Formula; Symmetry; Method; Remark; Result
Ga2SeS; P21/m; PBE+D3(BJ); -; volume 22.2 Å³ per atom
NaIO2Cl2; Cmcm, No. 63; SevenNet-0 (machine-learned potential); -; bulk modulus 11 GPa
Cr4TiCN4; P3m1, No. 156; SevenNet-l3i5 (machine-learned potential); without LO-TO splitting; highest zone-center phonon 813 cm⁻¹
Ge2SSe; P4/mmm, No. 123; PBEsol; -; "shear modulus (Hill average) 50.24 GPa; Young's modulus (Hill average) 121.3 GPa; elastic constant C11 134.2 GPa; elastic constant C12 67.16 GPa; elastic constant C13 7.01 GPa; elastic constant C33 191.5 GPa"